Calculated properties

Formula, Symmetry, Functional, Bulk modulus [GPa]
DyLuO2S, P3m1, r²SCAN, 134